First-principles data

TcPd2PtO6 (space group Cmmm) / HSE06 / formation energy -0.5 eV per atom
lithium hexafluorotitanate (space group P$\bar{3}$1m, #162) / RPA@r2SCAN / formation energy -3.4 eV per atom
In$_{3}$Se (space group R$\bar{3}$m, #166) / LAK / formation energy -0.3 eV per atom
tin monophosphide (space group R3m, #160) / RPA@r2SCAN / formation energy 0.0 eV per atom
Cu$_{3}$SbTe$_{4}$ (space group P$\bar{4}$3m, #215) / HSE06 / formation energy -0.2 eV per atom
Cd$_{4}$SSe$_{2}$Te (space group R3m, #160) / r2SCAN+SOC (remark: doubtful: it includes the strain energy of another functional's geometry) / formation energy -0.6 eV per atom
ScPt$_{2}$ (space group I4/mmm, #139) / r2SCAN+D3(BJ)+SOC / formation energy -0.9 eV per atom
HfAu$_{4}$Ag (space group C2/m, #12) / vdW-DF2 / formation energy -0.3 eV per atom
BeCu$_{2}$GeS$_{4}$ (space group I$\bar{4}$2m, #121) / HSE06 / formation energy -0.6 eV per atom
Sn$_{5}$Se$_{6}$ (space group C2/m, #12) / r2SCAN+rVV10 (remark: doubtful: it includes the strain energy of another functional's geometry) / formation energy -0.4 eV per atom
BaCaZn$_{2}$Ga$_{2}$ (space group P$\bar{3}$m1, #164) / PBEsol / formation energy -0.4 eV per atom
InGa4As4P (space group Imm2) / r2SCAN / formation energy -0.4 eV per atom
InAl2N3 (space group Imm2) / r2SCAN / formation energy -1.1 eV per atom
MgY2ScP (space group P4/mmm) / SCAN+rVV10 / formation energy -0.6 eV per atom
Ce$_{2}$Ru$_{2}$Zn (space group Immm, #71) / MACE-MPA-0 (machine-learned potential) / formation energy -0.4 eV per atom
ScGaN2 (space group Cmmm) / PBEsol / formation energy -1.1 eV per atom
Rb$_{2}$MnI$_{5}$Br (space group I4mm, #107) / r2SCAN+rVV10 / formation energy -1.3 eV per atom
Rb$_{2}$AsPS$_{4}$ (space group P1, #1) / PBEsol / formation energy -0.7 eV per atom
TiIr5P (space group P4/mmm) / PET-OMat-S (machine-learned potential) / formation energy -0.5 eV per atom
Sn$_{3}$Ge$_{2}$Si$_{3}$ (space group Cm, #8) / optB88-vdW (remark: doubtful: it includes the strain energy of another functional's geometry) / formation energy 0.1 eV per atom
Y$_{2}$Sc$_{2}$As$_{3}$S (space group Cmmm, #65) / BEEF-vdW / formation energy -1.6 eV per atom
SrSn$_{2}$Ge$_{2}$ (space group P$\bar{3}$m1, #164) / PET-OMat-S (machine-learned potential) / formation energy -0.3 eV per atom
Cu2Si (space group Immm) / N12 / formation energy -0.1 eV per atom
Zn3BeSeTeS2 (space group Pmm2) / PBEsol / formation energy -0.7 eV per atom
YSc$_{3}$P$_{4}$ (space group Pm$\bar{3}$m, #221) / PBEsol / formation energy -1.6 eV per atom
WIr$_{2}$Ga (space group P4/mmm, #123) / WC (remark: doubtful: it includes the strain energy of another functional's geometry) / formation energy -0.4 eV per atom
V$_{2}$Ru$_{2}$PtAu$_{3}$ (space group Fmmm, #69) / LDA (remark: doubtful: it includes the strain energy of another functional's geometry) / formation energy 0.0 eV per atom
CsRbK$_{2}$OI$_{2}$ (space group I4mm, #107) / LDA (remark: doubtful: it includes the strain energy of another functional's geometry) / formation energy -1.6 eV per atom
Al$_{7}$P$_{2}$As$_{4}$Sb (space group R3m, #160) / vdW-DF-cx (remark: doubtful: it includes the strain energy of another functional's geometry) / formation energy -0.4 eV per atom
Hf$_{2}$SnVSe$_{8}$ (space group P3m1, #156) / r2SCAN+rVV10 / formation energy -1.1 eV per atom
Mg3AuGa3Ge2 (space group P-62m) / rVV10 / formation energy -0.2 eV per atom
ZnHg$_{4}$Se$_{5}$ (space group I$\bar{4}$m2, #119) / PBEsol+D3(BJ) (remark: doubtful: it includes the strain energy of another functional's geometry) / formation energy -0.2 eV per atom